DFT results

Tl<sub>2</sub>GeSe<sub>3</sub> in P-1 was studied in HSE06, where its calculated E<sub>gap</sub> equals 1.6 eV. Experimentally, it has a band gap of 1.7 eV (triclinic).

Ba<sub>2</sub>SnTe<sub>2</sub>Se<sub>2</sub> in P2<sub>1</sub>/m was studied in HSE06, where its calculated E<sub>gap</sub> equals 1.4 eV.

Within r2SCAN, Zr4C2ON in P2/m is found to have a calculated E<sub>gap</sub> of 0.0 eV.

Ca<sub>2</sub>Ni<sub>4</sub>AlSn<sub>3</sub> in P-4m2 was studied in r2SCAN, where its calculated E<sub>gap</sub> equals 0.0 eV.

Rb<sub>5</sub>PSe<sub>4</sub>Cl<sub>2</sub> in Amm2 was studied in HSE06, where its calculated E<sub>gap</sub> equals 2.9 eV.

Within HSE06, Zn<sub>2</sub>AlAsO<sub>6</sub> in C2/c is found to have a calculated E<sub>gap</sub> of 4.3 eV.

Within HSE06, potassium zinc chloride in Pna2<sub>1</sub> is found to have a calculated E<sub>gap</sub> of 6.0 eV.

Cs<sub>3</sub>ReO<sub>5</sub> in Cmcm was studied in HSE06, where its calculated E<sub>gap</sub> equals 4.1 eV.

Within r2SCAN+rVV10, Ca3GaSb3 in Cmce is found to have a calculated E<sub>gap</sub> of 0.1 eV.

Within HSE06, Ba<sub>4</sub>CoOs<sub>2</sub>O<sub>12</sub> in R-3m is found to have a calculated E<sub>gap</sub> of 0.7 eV.

Tl<sub>3</sub>AlCr<sub>2</sub>Se<sub>6</sub> in C2/m was studied in HSE06, where its calculated E<sub>gap</sub> equals 0.0 eV.

C<sub>16</sub>H<sub>16</sub> in P-4n2 was studied in r2SCAN+rVV10, where its calculated E<sub>gap</sub> equals 3.5 eV.

Within HSE06, GdNp<sub>2</sub>O<sub>2</sub>Se<sub>3</sub> in I4/mmm is found to have a calculated E<sub>gap</sub> of 0.0 eV.

Within r2SCAN+rVV10, K<sub>3</sub>Ce<sub>3</sub>TiSe<sub>8</sub> in R-3m is found to have a calculated E<sub>gap</sub> of 0.0 eV.

Within HSE06, Y<sub>6</sub>SiS<sub>4</sub> in Cmcm is found to have a calculated E<sub>gap</sub> of 0.0 eV.

Within r2SCAN+rVV10, SrCaCuO<sub>2</sub>Br<sub>2</sub> in I4mm is found to have a calculated E<sub>gap</sub> of 0.6 eV.

Within r2SCAN, Sc4CBi2N in P-3m1 is found to have a calculated E<sub>gap</sub> of 0.0 eV.

BaAg2GeF8 in P2/m was studied in r2SCAN, where its calculated E<sub>gap</sub> equals 2.3 eV.

Sr<sub>2</sub>InSbS<sub>5</sub> in Cmc2<sub>1</sub> was studied in r2SCAN+rVV10, where its calculated E<sub>gap</sub> equals 1.5 eV.

Ag2SiO3 in P212121 was studied in HSE06, where its calculated E<sub>gap</sub> equals 2.0 eV.

Within HSE06, rhombohedral praseodymium aluminate (remark: 4f levels left out) is found to have a calculated E<sub>gap</sub> of 5.5 eV.

Within HSE06, Tl<sub>3</sub>Mn<sub>2</sub>CrTe<sub>6</sub> in C2/m is found to have a calculated E<sub>gap</sub> of 0.0 eV.

HgInUBr<sub>6</sub> in P-31c was studied in HSE06, where its calculated E<sub>gap</sub> equals 1.3 eV.

CsErMnCl<sub>6</sub> in P312 was studied in HSE06 (remark: 4f levels left out), where its calculated E<sub>gap</sub> equals 5.5 eV.